DFT results

At the r2SCAN+U level, Cs2MnF6 [Fm-3m] shows a formation enthalpy of -2.95 eV per atom.
At the r²SCAN level, orthorhombic TaV3C2 [Imma] shows a formation enthalpy of -0.50 eV per atom.